DFT results

- digallium pentatelluride [I4/m], +2.25% strain along [100], no Poisson relaxation: hybrid DFT (HSE06) (remark: without LO-TO splitting) highest zone-center phonon frequency 236 cm⁻¹
- CuLaSi [P63/mmc], constrained to the LaZnSi lattice: hybrid DFT (HSE06) (remark: without LO-TO splitting) highest zone-center phonon frequency 270 cm⁻¹